{"compound": "rock-salt MgO", "system": "pair made of Sc at the Mg position and a vacancy on the O sublattice (Sc_Mg–V_O), charge +1, atom: Sc with 5 O at 2.10 Å, part of the defect", "method": "r²SCAN", "net Bader charge on Sc in the ground state [e]": 0.73}